Calculated properties

[HSE06] Ga₄NAs₂Sb in I4̄2m, #121: ΔHf = -0.28 eV per atom
[HSE06] Cu₂MgSiTe₄ in I4̄2m, #121 (remark: doubtful): conduction-band effective mass = 0.32 m_0
[PBEsol] Ca2AuN in R3m: theoretical energy band gap = 0.62 eV
[Tersoff (force field)] Ge2Si in P3m1, -2.25% biaxial strain in the (0001) plane, other dimensions held: strain energy = 15.28 meV per atom, mean in-plane stress (negative in compression) = -5.253 GPa
[HSE06] HfRu₂B₂ in I4/mmm, #139: ΔHf = -0.54 eV per atom
[r²SCAN] TaW₂ in Cmme, #67: density of states within about 0.2 eV of the Fermi energy = 0.506 states/eV per atom, Drude plasma energy ħω_p averaged over directions = 6.248 eV, (ρλ)_avg over directions = 9.860 10⁻¹⁶ Ω m²
[MGGAC] Al4NP2As in R3m: conduction-band effective mass = 0.25 m_0
[DD-RSH-CAM] Ba₂STe in R3̄m, #166: theoretical direct band gap = 3.110 eV
[PET-MAD-S 1.6 (machine-learned potential)] Cd₂SnPbAs₄ in I4̄2m, #121 (remark: metallic, and in good metals electrons carry most of the heat; the lattice part leaves out scattering by electrons, so may be too high): frequency of the lowest Γ-point optical mode (negative values denote imaginary frequencies) = 42.72 cm^-1, lattice thermal conductivity (κxx + κyy + κzz)/3 at 300 K = 9.635 W/mK, κL (⊥ c, 300 K) = 10.01 W/mK, c-axis component of the lattice thermal conductivity tensor at 300 K = 8.890 W/mK, average κL at 300 K (isotopically pure) = 9.781 W/mK
[LDA] HfRuCu₄ in F4̄3m, #216: ΔHf = -0.13 eV per atom
[PBEsol] Zn₅AuCu₂ in I4/mmm, #139 (remark: doubtful): electron-phonon resistivity at 300 K = 5.2 μΩ-cm
[DD-r²SCANH+SOC] CdIn₄P₄Se in R3m, #160: theoretical energy band gap = 1.32 eV
[GW (G0W0@PBE)] MgCd₃Te₄ in P3m1, #156, on the lattice of MgZn3Te4: theoretical energy band gap = 2.35 eV
[rVV10] Ti₃S₂Se₃Te in P3m1, #156, +3.6% shear strain between [11-20] and [1-100] (remark: without LO-TO splitting): highest-frequency Γ mode without LO–TO splitting = 333 cm^-1
[PBEsol] MgPSe₂Br in C2/m, #12: cell volume per atom = 23.5 Å³ per atom
[PET-OMat-S (machine-learned potential)] Ru₂Ti₂CN in Pm, #6: cell volume per atom = 11.8 Å³ per atom